Q: What does r2SCAN give for TlPd2O4 (I41/a)?
A: The ρ is 9.49 g/cc, the signed distance to the hull of all other phases (positive above) is 44 meV/atom, the cohesive energy of the solid is 3.76 eV per atom and the Fermi-level density of states is 0.37 per eV per atom.

Task: estimate the r2SCAN+rVV10 result for Ca3Mg2Te5 (P63/mmc).
Answer: ρ 4.53 g/cc, signed distance to the hull of all other phases (positive above) 36 meV/atom and cohesive energy of the solid 3.81 eV per atom

Task: estimate the r2SCAN result for Ni2PtS (I4/mmm).
Answer: ρ 9.35 g/cc, signed distance to the hull of all other phases (positive above) 122 meV/atom, cohesive energy of the solid 4.69 eV per atom and Fermi-level density of states 0.68 per eV per atom

Task: estimate the r2SCAN+rVV10 result for Ag3VTe4 (P-43m).
Answer: ρ 5.82 g/cc, signed distance to the hull of all other phases (positive above) 102 meV/atom and cohesive energy of the solid 3.18 eV per atom

Task: estimate the r2SCAN+rVV10 result for Mg6Sb2Te3 (I-4m2).
Answer: ρ 3.71 g/cc, signed distance to the hull of all other phases (positive above) 12 meV/atom and cohesive energy of the solid 2.95 eV per atom

Task: estimate the r2SCAN result for Sr2ScAlO5 (Ima2).
Answer: ρ 4.39 g/cc, signed distance to the hull of all other phases (positive above) -9 meV/atom and cohesive energy of the solid 6.23 eV per atom

Task: estimate the r2SCAN result for fergusonite GdTaO4 (C2/c).
Answer: ρ 8.81 g/cc, signed distance to the hull of all other phases (positive above) -58 meV/atom and cohesive energy of the solid 7.40 eV per atom

Q: What does PBEsol give for Fe4GaSb (P-62m)?
A: The ρ is 7.72 g/cc, the signed distance to the hull of all other phases (positive above) is 145 meV/atom and the Fermi-level density of states is 0.87 per eV per atom.

Task: estimate the rev-vdW-DF2 result for Ge3As2Te6 (P63mc).
Answer: ρ 6.17 g/cc and Fermi-level density of states 0.014 per eV per atom
Experiment gives Ge3As2Te6 (trigonal, R-3m) a density of 6.29 g/cm³ (X-ray density).

Q: What does r2SCAN give for W3TeS5 (Pnma)?
A: The ρ is 7.41 g/cc, the signed distance to the hull of all other phases (positive above) is 21 meV/atom and the cohesive energy of the solid is 5.29 eV per atom.

Q: What does r2SCAN+rVV10 give for TlO(OH) (Pnma)?
A: The ρ is 8.50 g/cc, the signed distance to the hull of all other phases (positive above) is 11 meV/atom and the cohesive energy of the solid is 3.53 eV per atom.

Q: What does r2SCAN give for Zr5Si4 (P63/mcm)?
A: The ρ is 5.71 g/cc, the signed distance to the hull of all other phases (positive above) is 94 meV/atom, the cohesive energy of the solid is 6.09 eV per atom and the Fermi-level density of states is 0.42 per eV per atom.
As measured, Zr5Si4 (P41212) has a density of 5.682 g/cm³ (X-ray).